{"compound": "Al₂InSb₃", "space_group": "Imm2, no. 44", "system": "(132) slab", "method": "r²SCAN+rVV10", "surface energy [J/m²]": 0.69}
{"compound": "Cd2TiSnO6", "space_group": "P21/c", "system": "(112) surface", "method": "r2SCAN", "ionization potential [eV]": 6.65}
{"compound": "B₂Li₁₂O₁₆P₆", "space_group": "P2₁, no. 4", "method": "r²SCAN with independent particles and HSE06's gap, at 589 nm", "birefringence at 589 nm, if that lies below the direct gap": 0.371, "refractive index at 589 nm, if that lies below the direct gap": 1.96}
{"compound": "NOS₂Y₃", "space_group": "C2/m, no. 12", "method": "r2SCAN", "volume [Å³ per atom]": 19.4}
{"compound": "In₃O₆Ta₂", "space_group": "C2/m, no. 12", "method": "r²SCAN+rVV10", "contrast of the reflectance between polarisations at 633 nm [points]": 62}
{"compound": "zinc-blende MgSe", "system": "(110) slab", "method": "r²SCAN+rVV10", "surface energy [J/m²]": 0.64}
{"compound": "MgTe", "space_group": "Fm-3m", "measured": "MgTe (phase not stated): formation enthalpy -50 kcal/mol, or -1.08 eV/atom (298 K)", "method": "r²SCANh", "energy of formation [eV per atom]": -1.03}
{"compound": "Hg₂Te₃Zn", "space_group": "Imm2, no. 44", "method": "r2SCAN", "energy of formation [eV per atom]": -0.32}
{"compound": "CrGeTa", "space_group": "P-62m, no. 189", "system": "(10-11) slab, spin-paired calculation", "method": "PBEsol", "surface energy [J/m²]": 2.65}
{"compound": "O₆SnTa₂", "space_group": "Pbcn, no. 60", "system": "start: r²SCAN, carriers: holes", "method": "G0W0@r²SCAN, with spin-orbit coupling where it matters, averaged at 300 K, over all directions", "mean hole mass by G0W0 [mₑ]": 3.89}
{"compound": "O₄TiW", "space_group": "C2/m, no. 12", "method": "r²SCAN+rVV10", "shear modulus [GPa]": 115, "Young's modulus [GPa]": 298}
{"compound": "CuMoO4", "space_group": "C2/c", "method": "r²SCAN+U", "remark": "the magnetic order is undecided", "largest atomic moment [μB]": 0.74, "magnetisation [T]": 0.12, "lead of parallel spins over the best other order [meV per magnetic atom]": 0.3}
{"compound": "K₃Ni₂O₆Sb", "space_group": "P6₃22, no. 182", "method": "r²SCAN+U", "largest atomic moment [μB]": 1.71, "magnetisation [T]": 0.00, "lead of parallel spins over the best other order [meV per magnetic atom]": -1}
{"compound": "CsCuGeSe₃", "space_group": "P4cc, no. 103", "method": "HSE06", "energy of formation [eV per atom]": -0.67}
{"compound": "S₄SnSr₃", "space_group": "R3m, no. 160", "method": "r2SCAN", "volume [Å³ per atom]": 27.5}
{"compound": "Cl₂Cs₂F₂Ge", "space_group": "Fmm2, no. 42", "method": "r²SCAN+rVV10", "density [g/cm³]": 3.79, "energy above competing phases [meV/atom]": 42, "cohesive energy [eV/atom]": 3.75}
{"compound": "LaScSe3", "space_group": "Pnma", "method": "r²SCAN, quasi-harmonic to first order", "mean linear thermal expansion at 300 K by r2SCAN [10⁻⁶/K]": 11.4, "mean linear thermal expansion from 300 to 1000 K by r2SCAN [10⁻⁶/K]": 11.8, "mean Grüneisen parameter at 300 K by r2SCAN": 1.43, "thermal pressure coefficient at 300 K by r2SCAN [MPa/K]": 2.18}
{"compound": "Be₂O₇SiY₂", "space_group": "P-42₁m, no. 113", "measured": "density 4280 kg/m³, or 4.28 g/cm³", "method": "r2SCAN", "density [g/cm³]": 4.42, "energy above competing phases [meV/atom]": -18, "cohesive energy [eV/atom]": 6.81}
{"compound": "pyrite-type O₂Si", "system": "gap: own, wavelength: 193, thickness: 500", "measured": "O2Si (α-quartz, P3121): electronic permittivity 2.4", "method": "r²SCAN with independent particles and r²SCAN0's gap", "spread of the onset of absorption between polarisations [eV]": 0.00, "absorption coefficient at 193 nm [per μm]": 0.00, "limiting solar efficiency of a film 500 nm thick [%]": 0.0, "electronic permittivity by independent particles": 3.28, "Abbe number": 116.4}
{"compound": "GaGeLiP₂S₂Zn", "space_group": "P-4, no. 81", "method": "r2SCAN", "free path beyond which half of the heat is carried at 300 K by the Boltzmann equation in r2SCAN [nm]": 170.6, "mean lattice thermal conductivity with one isotope of each element at 300 K by the Boltzmann equation in r2SCAN [W/(m K)]": 17.03, "share of the heat-carrying phonons' scattering that is by four-phonon collisions at 300 K by the Boltzmann equation in r2SCAN [%]": 9.1}
{"compound": "Cu2SO4", "space_group": "Fddd", "system": "temperature: 600, bands: hse06, carriers: holes, doping: 19", "method": "r²SCAN's bands fitted to HSE06's (with spin-orbit coupling)", "band gap of the bands used, in HSE06 with spin-orbit coupling [eV]": 2.95}
{"compound": "B₂BaSe₆", "space_group": "Cmce, no. 64", "method": "r²SCAN+rVV10", "net moment [μB per atom]": 0.00}
{"compound": "LiPtSe", "space_group": "F-43m, no. 216", "system": "(210) slab", "method": "r²SCAN+rVV10", "remark": "perhaps lowered by a distortion", "surface energy [J/m²]": 0.15}
{"compound": "Be₄Cu₃Pt", "space_group": "I4/mmm, no. 139", "system": "(114) slab", "method": "r2SCAN", "surface energy [J/m²]": 1.78}
{"compound": "Cd2Si3Se4S4", "space_group": "P-4", "method": "r2SCAN", "bulk modulus [GPa]": 33}
{"compound": "TaNb6Al", "space_group": "R-3m", "system": "(02-21) surface", "method": "r2SCAN", "surface energy [J/m²]": 2.45}
{"compound": "Cu₉Y₂Zn₈", "space_group": "R-3m, no. 166", "method": "r2SCAN", "bulk modulus [GPa]": 116}
{"compound": "Al₂BeO₉Ta₂", "space_group": "Cc, no. 9", "method": "r2SCAN", "volume [Å³ per atom]": 10.0}
{"compound": "In₅NaTe₈", "space_group": "I-4m2, no. 119", "system": "(112) slab", "method": "r²SCAN+rVV10", "remark": "may be polar", "surface energy [J/m²]": 0.45}
{"compound": "Cs₂GePb", "space_group": "Ibca, no. 73", "method": "r2SCAN", "calculated least direct gap [eV]": 0.94}
{"compound": "C₃NbSc₂", "space_group": "Immm, no. 71", "method": "r2SCAN", "volume [Å³ per atom]": 12.0}
{"compound": "ordered Mg₀.₅Zn₀.₅AlSbTe", "space_group": "P2₁, no. 4", "system": "gap: HSE06, wavelength: 633, thickness: 500", "method": "an independent-particle absorption spectrum (r²SCAN, shifted to HSE06's gap)", "calculated height of the onset of absorption above the band gap [eV]": 0.12, "refractive index at 633 nm": 3.14, "birefringence at 633 nm": 0.029}